First-principles data

Crystal, Symmetry, Method, Remark, Result
monoclinic IrNiMg2O6, #14, r²SCAN, -, largest atomic moment 1.22 μB; magnetisation 0.12 T; size of the spin polarisation at Fermi level 99 %; lead of parallel spins over the best other order -73 meV per magnetic atom
orthorhombic NiPr2BaO5, #71, r²SCAN, 4f moments left out, largest atomic moment 1.55 μB; magnetisation 0.00 T; lead of parallel spins over the best other order -79 meV per magnetic atom
tetragonal Zr7MnBa16O32, #123, r2SCAN0, the magnetic order is undecided, largest atomic moment 2.74 μB; magnetisation 0.04 T
orthorhombic Fe2CaB6, #71, r²SCAN, -, largest atomic moment 1.44 μB; magnetisation 0.00 T; size of the spin polarisation at Fermi level 0.00 %; lead of parallel spins over the best other order -66 meV per magnetic atom
cubic PtCo7, #225, GGA-PBEsol, -, largest atomic moment 1.82 μB; magnetisation 1.56 T; size of the spin polarisation at Fermi level 73 %; lead of parallel spins over the best other order 88 meV per magnetic atom
Eu2Si, Pnma, HSEsol, the magnetic order is undecided, largest atomic moment 6.96 μB; magnetisation 0.00 T
tetragonal Ga5RhU, #123, r²SCAN, -, largest atomic moment 2.21 μB; magnetisation 0.00 T; size of the spin polarisation at Fermi level 0.00 %; lead of parallel spins over the best other order -95 meV per magnetic atom
monoclinic Pd3RbO6, #12, r²SCAN, -, largest atomic moment 0.53 μB; magnetisation 0.00 T; lead of parallel spins over the best other order -2 meV per magnetic atom
CsCr3O8, Pnma, r2SCAN+U, -, largest atomic moment 2.31 μB; magnetisation 0.00 T; lead of parallel spins over the best other order -7 meV per magnetic atom
tetragonal MnNdO4, #141, r²SCAN, 4f moments left out, largest atomic moment 1.43 μB; magnetisation 0.00 T; lead of parallel spins over the best other order -8 meV per magnetic atom
tetragonal GdLi, #129, r²SCAN, -, largest atomic moment 7.53 μB; magnetisation 0.00 T; size of the spin polarisation at Fermi level 0.00 %; lead of parallel spins over the best other order -11 meV per magnetic atom
rhombohedral ReTa15Ag16O48, #148, r²SCAN, -, largest atomic moment 0.81 μB; magnetisation 0.00 T; lead of parallel spins over the best other order -10 meV per magnetic atom
hexagonal Ni3MnGe2, #194, r²SCAN, -, largest atomic moment 3.85 μB; magnetisation 0.00 T; size of the spin polarisation at Fermi level 0.00 %; lead of parallel spins over the best other order -16 meV per magnetic atom
CaLaCr2O6, Pmn21, r²SCAN, -, largest atomic moment 1.97 μB; magnetisation 0.00 T; lead of parallel spins over the best other order -35 meV per magnetic atom
cubic Tc2VZr, #225, r²SCAN, -, largest atomic moment 0.24 μB; magnetisation 0.01 T; size of the spin polarisation at Fermi level 2 %
V6O13, C2/m, r2SCAN+U, the magnetic order is undecided, largest atomic moment 0.80 μB; magnetisation 0.21 T; size of the spin polarisation at Fermi level 100 %; lead of parallel spins over the best other order 1 meV per magnetic atom